First-principles data

compound & space group & theory & result \\
\hline
Au6 In1 Sc1 & C2/m, #12 & r2SCAN meta-GGA & states at the Fermi level 0.32 per eV per atom \\
Ir1 La1 Ni2 & R3m, #160 & r2SCAN meta-GGA & mean Bader basin volume (La) 22.7 Å³; mean Bader basin volume (Ni) 15.2 Å³; mean Bader basin volume (Ir) 22.4 Å³ \\
Rh5 Sb1 Zr2 & Pbam, #55 & r2SCAN meta-GGA & calculated band gap with spin-orbit coupling 0.00 eV \\
Ti3Rh5 & Cmmm & r2SCAN meta-GGA & mean Bader charge (Ti) 1.52 e; mean Bader charge (Rh) -0.91 e \\
Cu2 Mo1 Se4 & P$\bar{4}$2m, #111 & r2SCAN+rVV10 & electron mass (in the ab plane) 1.4 m_e; electron mass (along c) 0.70 m_e \\
AlTe & C2/m & r2SCAN+rVV10 & hole density of states mass 0.63 m_e; effective density of valence states at 300 K 1.3e+19 per cm³; distance to the next valence band 1.15 eV \\
Sc4AuGeC2 & P-6m2 & r2SCAN meta-GGA & mean Bader charge (Sc) 1.67 e; mean Bader charge (Au) -1.10 e; mean Bader charge (Ge) -1.21 e; mean Bader charge (C) -2.20 e \\
F5 Tl1 & Cm, #8 & r2SCAN+rVV10 & electron mass within layers 0.69 m_e; electron density of states mass 2.2 m_e; effective density of conduction states at 300 K 8.1e+19 per cm³; distance to the next conduction band 1.30 eV; hole mass 12 m_e; hole mass within layers 8.9 m_e \\
Ag3 Sb4 Sc3 & I$\bar{4}$3d, #220 & r2SCAN meta-GGA & electron density of states mass 0.62 m_e; effective density of conduction states at 300 K 1.2e+19 per cm³; distance to the next conduction band 0.00 eV; hole mass 0.92 m_e; hole density of states mass 4.5 m_e; effective density of valence states at 300 K 2.4e+20 per cm³ \\
C2 O6 Rb1 Sb1 & C2/c, #15 & r2SCAN meta-GGA & mean Bader charge (Rb) 0.91 e; mean Bader charge (Sb) 2.07 e; mean Bader charge (C) 2.31 e; mean Bader charge (O) -1.27 e \\
Al1 Ni1 Pt1 Zn1 & P4mm, #99 & r2SCAN meta-GGA & reflectance (450 nm) 40 %; reflectance (550 nm) 48 %; reflectance (633 nm) 56 %; reflectance (650 nm) 58 % \\
B3 Li1 S6 Sr1 & Cc, #9 & r2SCAN meta-GGA & electron density of states mass 7.4 m_e; effective density of conduction states at 300 K 5.1e+20 per cm³; distance to the next conduction band 0.01 eV; hole mass 2.6 m_e; hole density of states mass 4.2 m_e; effective density of valence states at 300 K 2.2e+20 per cm³ \\